First-principles data

Q: What does PET-OMat-S (machine-learned potential) give for TiV [P21/m] (remark: without LO-TO splitting)?
A: The maximum zone-center phonon frequency (no LO-TO splitting) is 228 cm⁻¹.